DFT results

Task: estimate the r2SCAN ΔSCF on r2SCAN+rVV10 geometries result for a surface O atom (bonded to Si, and to Si of the adsorbate; level with the adsorbate-free surface's top heavy atom) beside the adsorbed product of the step O-H* + SiMe3(NMe2) → O-SiMe3* + HNMe2 on Si(111), with one OH on each top Si atom (coverage 0.87 per nm²) (remark: its lab check passed, but had no case like this; an idealized termination; the product may have lower forms).
Answer: BE(O 1s) relative to E_vac of the surface prior to adsorption (single-line experimental calibration) 535.62 eV

Q: What does r2SCAN ΔSCF on r2SCAN+rVV10 geometries give for an O atom (in H3O3Si; bonded to O and Si) of the adsorbed product of the step O-SiH3* + O3 → O-SiH2(OOOH)* (earlier: SiH3(NiPr2) binds at O-H and loses NiPr2 as HNiPr2) on α-cristobalite SiO₂(101) slab with single (Q3) silanols at a coverage of 4.9 nm⁻² (areal coverage of 0.61 per square nanometer) (remark: its lab check passed, but had no case like this; the product may have lower forms)?
A: The BE(O 1s) relative to E_vac of the surface prior to adsorption (single-line experimental calibration) is 538.82 eV, the ΔE_B(O 1s) relative to the substrate line is 0.85 eV, the initial-state component of the O 1s binding energy shift with respect to the substrate line is 1.17 eV and the screening component of the substrate-referenced oxygen 1s binding-energy shift is -0.32 eV.